Q: What does PBE give for tetragonal lead titanium oxide (space group P4mm) (uniaxial [001] strain of -2.25%, laterally clamped)?
A: The lowest q = 0 optical phonon frequency ν_opt (minus sign if imaginary) is 96.92 cm^-1, the ε_∞ (isotropic average) is 6.312, the zero-frequency electronic refractive index (directional average) is 2.512 and the birefringence Δn (n_e − n_o) is -0.078.
Measurements on unstrained PbTiO3 (P4mm) find an electronic permittivity of 6.25. Measurements on unstrained PbTiO3 (tetragonal, P4mm) find a refractive index of 2.75 (at 589 nm).

Task: estimate the LDA result for ordered W₀.₅Mo₀.₅O₂ (space group P-6m2) (-0.5% [1-100] uniaxial strain).
Answer: lowest q = 0 optical phonon frequency ν_opt (minus sign if imaginary) 31.77 cm^-1

Q: What does GFN1-xTB (tight binding) give for ZrMoS4 (space group P-6m2) (remark: doubtful: it relaxed to a cell whose proportions differ from the given one's by over 8%)?
A: The lowest q = 0 optical phonon frequency ν_opt (minus sign if imaginary) is 25.06 cm^-1.

Task: estimate the MACE-MPA-0 (machine-learned potential) result for ilmenite-type LiNbO3 (space group R-3).
Answer: lowest q = 0 optical phonon frequency ν_opt (minus sign if imaginary) 150.7 cm^-1

Task: estimate the PBEsol result for TiTaRu2 (space group P4/mmm).
Answer: lowest q = 0 optical phonon frequency ν_opt (minus sign if imaginary) 127.2 cm^-1

Task: estimate the EAM (force field) result for CoCu₂Ag (space group P2/m).
Answer: lowest q = 0 optical phonon frequency ν_opt (minus sign if imaginary) 50.78 cm^-1

Task: estimate the PET-MAD-S 1.6 (machine-learned potential) result for ordered In₀.₅Ga₀.₅P₀.₅Sb₀.₅ (space group P3m1) (constrained to the InAlPSb lattice).
Answer: lowest q = 0 optical phonon frequency ν_opt (minus sign if imaginary) 53.09 cm^-1

Q: What does MACE-MPA-0 (machine-learned potential) give for CoNi₂Cu₂ (space group R3m)?
A: The lowest q = 0 optical phonon frequency ν_opt (minus sign if imaginary) is 75.18 cm^-1.

Task: estimate the PET-OMAD-S (machine-learned potential) result for NaLiSiH₆ (space group F-43m) (+0.5% [111] uniaxial strain).
Answer: lowest q = 0 optical phonon frequency ν_opt (minus sign if imaginary) -158.2 cm^-1

Task: estimate the EAM (force field) result for Pd₂Au (space group Immm) (shear strain of +2.25% between the [100] and [010] directions).
Answer: lowest q = 0 optical phonon frequency ν_opt (minus sign if imaginary) 88.29 cm^-1

Task: estimate the SevenNet-0 (machine-learned potential) result for Cs₄GaVCl₁₂ (space group R-3m).
Answer: lowest q = 0 optical phonon frequency ν_opt (minus sign if imaginary) 16.23 cm^-1

Q: What does r2SCAN give for YSc₂N₃ (space group C2/m) ((001) plane strained biaxially by +1.5%, remaining dimensions unchanged)?
A: The lowest q = 0 optical phonon frequency ν_opt (minus sign if imaginary) is 139.1 cm^-1.

Task: estimate the PET-OMat-S+D3(BJ) (machine-learned potential) result for ordered AlTe₀.₅Se₀.₃₇₅S₀.₁₂₅ (space group P3m1).
Answer: lowest q = 0 optical phonon frequency ν_opt (minus sign if imaginary) 13.21 cm^-1

Q: What does PBEsol give for Li₈HfO₆ (space group R-3)?
A: The lowest q = 0 optical phonon frequency ν_opt (minus sign if imaginary) is 197.8 cm^-1.

Q: What does PBEsol give for an ultrathin sheet of arsenic(III) telluride (+1.5% uniaxial strain along the shortest lattice vector)?
A: The lowest q = 0 optical phonon frequency ν_opt (minus sign if imaginary) is 37.59 cm^-1.

Q: What does r2SCAN give for BiCuSeO (space group P4/nmm) (at p = 7.5 GPa)?
A: The lowest q = 0 optical phonon frequency ν_opt (minus sign if imaginary) is 53.99 cm^-1.